First-principles data

With DFT-r2SCAN, we obtain for HoGa3(BO3)4 (R32) a volume per atom of 9.5 Å3/atom.
With r²SCAN+rVV10, we obtain for RbScSn2O6 (C2/m) a calculated density of 5.16 g/cm³ and a cohesive energy of 5.32 eV/atom.